1. Fe₂NiZnC (P4/mmm), ↑↑↓ spin order: r2SCAN meta-GGA electronic density of states near the Fermi level (within about 0.4 eV) 0.537 states/eV per atom, spin polarisation near the Fermi level -21.50 %, maximum site-projected spin moment 2.345 μ_B
2. Si₄Se₅O (C2/m): DFT (PBEsol) ΔEf -0.24 eV per atom
3. NbTaGe (I4/mmm): r2SCAN meta-GGA unit cell dimension a 3.819 Å, lattice parameter c 14.24 Å, density 11.08 g cm⁻³, average nearest-neighbor distance ⟨dNN⟩ 2.668 Å
4. CdAg₄As₂ (R3̄m), constrained to the MgAg₄As₂ lattice: r2SCAN meta-GGA average nearest-neighbor distance ⟨dNN⟩ 2.738 Å, ⟨d⟩ from the Cd site to its 14 NNs 3.136 Å
5. CdBiO2F (P21/m): vdW-DF2 theoretical band gap 2.24 eV
6. MoRu₂ (C2/m), +1% [100] uniaxial strain: WC electronic density of states near the Fermi level (within about 0.2 eV) 0.844 states/eV per atom
7. Co₆SnO₈ (I4/mmm): PBE+U net spin moment 0.00 μB per atom
8. TiW₂S₂Se₄ (P3m1): r²SCAN+D3(BJ) ΔEf -0.87 eV per atom